DFT-PBEsol predicts that CdF6In2Mn [Fm-3m] (fixed In2MnZnF6 cell) has a net magnetization of 0.50 μ_B/atom.
rev-vdW-DF2 gives PdTeY2 [R3m] a V/N of 27.2 A^3/atom.
MACE-MPA-0 (machine-learned potential) predicts that CrRh2 [Immm] (remark: not the ground state) has a min. optical phonon freq. at Γ (imag. as negative) of 135.6 cm-1.
AM05 gives InPSSn [R3m] a DOS within ~0.2 eV of EF of 0.175 states/eV per atom and an average band velocity magnitude at EF of 4.996 10⁵ m/s.
hybrid DFT (HSE06) gives GeO8SnSr4 [C2/m] a conduction-band effective mass of 0.38 m0.
DFT (LDA) predicts that SnGe2Pb2 [Imm2] has a formation energy per atom of 0.18 eV/atom.
DFT-PBEsol predicts that CdNi2Pt3 [P4/mmm] has an elastic stiffness constant C13 of 191.3 GPa, an elastic stiffness constant C33 of 264.4 GPa, an elastic stiffness constant C44 of 93.55 GPa, a maximum atom-resolved spin moment of 0.680 μB, a νH of 0.350 and an aggregate compressional wave velocity VP of 4.437 km/s.
optB88-vdW predicts that CCuN [P6mm] (remark: doubtful: it relaxed to a cell whose proportions differ from the given one's by over 8%; without LO-TO splitting) has a top zone-centre optical mode of 2193 cm-1.
DFT-PBEsol predicts that MgLi2SnSe4 [I-4] has a static dielectric constant ε0 of 8.0.
hybrid DFT (HSE06) predicts that AgRuZn2 [P4/mmm] (remark: without LO-TO splitting) has a top zone-centre optical mode of 227 cm-1.
MS-B86bl gives Hf2Se6Zr [R-3] (remark: doubtful: it includes the strain energy of another functional's geometry) a formation energy per atom of -1.32 eV/atom.
Stillinger-Weber (force field) predicts that Cd3HgS2Te2 [P3m1] (-1% uniaxial strain parallel to [0001]) has a V/N of 28.9 A^3/atom.
DFT-PBEsol gives In5Sr [P6/mmm] an a-axis lattice constant of 5.171 Å, a c-axis lattice parameter of 6.913 Å, a crystal density of 6.865 g/cc and a mean nearest-neighbour (NN) spacing of 3.129 Å.
PET-OMat-S (machine-learned potential) predicts that Be2STe [I-42d] (+2.4% biaxial strain in the (001) plane) has a V/N of 18.7 A^3/atom.
rVV10 predicts that S5SeTi3 [R3] has a formation energy per atom of -1.38 eV/atom.
HSE03 gives SrPd2Si2 [I4/mmm] a V/N of 18.5 A^3/atom.